First-principles data

* Tl2PbTe2 [R-3m]: r2SCAN + SOC spin-splitting energy ΔE (VB) 0.00 meV, α (VB spin splitting) 0.00 eV Å, conduction-band spin splitting Δc 0.00 meV, k-linear conduction-band spin-splitting coefficient 0.00 eV Å
* VNiPd₂ [I4/mmm, tetragonal]: r2SCAN computed band-gap energy 0.00 eV
* Sc2Rh4ZnIn [P4/mmm]: r2SCAN Rh-site Vzz -1.03 ×10²¹ V/m², rhodium electric field gradient (EFG) asymmetry parameter 0.93, In-site Vzz 0.24 ×10²¹ V/m², indium electric field gradient (EFG) asymmetry parameter 0.00, In quadrupolar coupling constant CQ (absolute value) 4.53 MHz, highest pure quadrupole resonance frequency of indium 0.754 MHz
* K₃AgCo₂F₉ [C2/m, monoclinic]: r2SCAN+U ΔEf -2.47 eV atom⁻¹